DFT results

r2SCAN+rVV10 with independent particles and HSE06's gap, at long wavelengths run on technetium(VII) fluoride (space group Aea2) finished: static birefringence Δn (IPA) = 0.033, static refractive index in the independent-particle approximation = 1.88
r2SCAN with independent particles and HSE06's gap, at long wavelengths run on SnBrF (space group P4/nmm) finished: static birefringence Δn (IPA) = 0.292, static refractive index in the independent-particle approximation = 2.29
r2SCAN+rVV10 with independent particles and HSE06's gap, at long wavelengths run on Al₃AsSe₂S (space group Amm2) finished: static birefringence Δn (IPA) = 0.011, static refractive index in the independent-particle approximation = 2.41
r2SCAN+rVV10 with independent particles and HSE06's gap, at long wavelengths run on Ba₃B₂S₆ (space group R3̄c) finished: static birefringence Δn (IPA) = 0.288, static refractive index in the independent-particle approximation = 2.11
r2SCAN+rVV10 with independent particles and G0W0's gap, at long wavelengths run on CaLa₂GeCl₄ (space group P3̄m1) finished: static birefringence Δn (IPA) = 0.647, static refractive index in the independent-particle approximation = 2.85
r2SCAN+rVV10 with independent particles and HSE06's gap, at long wavelengths run on sodium metaantimonite (space group C2/c) finished: static birefringence Δn (IPA) = 0.193, static refractive index in the independent-particle approximation = 2.08
r2SCAN+rVV10 with independent particles and G0W0's gap, at long wavelengths run on LiBaSb (space group P6₃/mmc) finished: static birefringence Δn (IPA) = 0.136, static refractive index in the independent-particle approximation = 2.79
r2SCAN with independent particles and G0W0's gap, at long wavelengths run on LiTaMoO₆ (space group R3) finished: static birefringence Δn (IPA) = 0.111, static refractive index in the independent-particle approximation = 2.25
r2SCAN+rVV10 with independent particles and HSE06's gap, at long wavelengths run on Ba₂ThS₆ (space group P4₂/nmc) finished: static birefringence Δn (IPA) = 0.100, static refractive index in the independent-particle approximation = 2.32
r2SCAN with independent particles and HSE06's gap, at long wavelengths run on Cu2ZnSiS4 (space group Pmn21) finished: static birefringence Δn (IPA) = 0.074, static refractive index in the independent-particle approximation = 2.49
r2SCAN with independent particles and G0W0's gap, at long wavelengths run on Ba₃Si₂O₄Te₃ (space group R3m) finished: static birefringence Δn (IPA) = 0.081, static refractive index in the independent-particle approximation = 2.07
r2SCAN+rVV10 with independent particles and HSE06's gap, at long wavelengths run on 3R-copper indium oxide finished: static birefringence Δn (IPA) = 0.163, static refractive index in the independent-particle approximation = 2.08